Q: What does r2SCAN give for CuRh₃Y₂ [R-3m, #166]?
A: The mean atomic volume is 17.2 Å³ per atom.

Q: What does LDA give for Ba2ZnCuAl6 [R-3m] (remark: doubtful: it includes the strain energy of another functional's geometry)?
A: The formation energy is -0.11 eV atom⁻¹.

Q: What does MACE-MPA-0 (machine-learned potential) give for SnTiZn₂O₆ [R3, #146]?
A: The formation energy is -2.07 eV atom⁻¹.

Q: What does BLYP give for VCu₂LiSe₄ [P-42m, #111]?
A: The calculated energy gap is 0.64 eV.

Task: estimate the AM05 result for Ag₃Ti₂ [C2/m, #12] (remark: doubtful: it includes the strain energy of another functional's geometry).
Answer: formation energy 0.10 eV atom⁻¹

Task: estimate the HSE06+D3(BJ) result for AgHSe [Aem2, #39] (remark: doubtful: it relaxed to a cell whose proportions differ from the given one's by over 8%).
Answer: softest optical mode frequency at q = 0 (negative if unstable) 42.37 cm^-1

Task: estimate the vdW-DF3-opt2 result for La₄N₂O₃ [C2/m, #12].
Answer: calculated minimum vertical band gap 1.704 eV

Q: What does HSE06 give for HfZrZn2Cu2Al2 [P-4m2]?
A: The calculated energy gap is 0.00 eV.

Task: estimate the HSE06 result for PbIrNb [F-43m, #216] (remark: without LO-TO splitting).
Answer: highest optical phonon frequency at Γ 186 cm^-1

Task: estimate the optB88-vdW result for InAuAgCa [F-43m, #216].
Answer: calculated energy gap 0.00 eV

Q: What does DD-PBE0 give for Cs4Pt2S2TeSe [Cm] (at 2 GPa)?
A: The calculated minimum vertical band gap is 2.513 eV.

Q: What does PET-MAD-S 1.6 (machine-learned potential) give for SnOs₂Ti [Fm-3m, #225] (in the TiOs₂Ge lattice) (remark: without LO-TO splitting)?
A: The highest optical phonon frequency at Γ is 280 cm^-1.